Q: What does r²SCAN with semicore states give for an In atom (bonded to 6 O at 2.08 to 2.33 Å) in non-crystalline InGaZnO₄ formed by cooling at 3 kelvin per picosecond (defect-free, quenched sample 3) (remark: such values missed their lab check, which had only other elements; a learned potential made the glass)?
A: The C_Q (e²qQ/h) of ¹¹⁵In is 176 MHz.

Task: estimate the HSE06 on r²SCAN geometries result for an In atom (bonded to 6 O; 3.19 Å from the defect) at interstitial H (charge -1; as H on metal; nearest metals Ga at 1.6 Å, Ga at 2.9 Å, Ga at 3.1 Å, In at 3.2 Å and In at 3.2 Å) in amorphous In-Ga-Zn-O (In:Ga:Zn = 1:4:1) (remark: such values missed their lab check, which had only other elements; a learned potential made the glass; usually not the lowest form at this charge; includes a lasting rearrangement of the glass).
Answer: C_Q (e²qQ/h) of ¹¹⁵In 79 MHz

Q: What does LAK on r²SCAN geometries give for an In atom (bonded to 6 O at 2.12 to 2.25 Å) in amorphous In-Ga-Zn-O (In:Ga:Zn = 4:1:1) (defect-free, quenched sample 4) (remark: such values missed their lab check, which had only other elements; a learned potential made the glass)?
A: The C_Q (e²qQ/h) of ¹¹⁵In is 106 MHz.

Task: estimate the LAK on r²SCAN geometries result for an In atom (bonded to 6 O; 2.83 Å from the defect) at interstitial H (charge +1; as a hydroxyl; nearest metals Zn at 2.3 Å, Zn at 2.6 Å, Zn at 2.6 Å, In at 2.7 Å and In at 2.8 Å) in amorphous In-Ga-Zn-O (In:Ga:Zn = 1:1:2) (remark: such values missed their lab check, which had only other elements; a learned potential made the glass).
Answer: C_Q (e²qQ/h) of ¹¹⁵In 237 MHz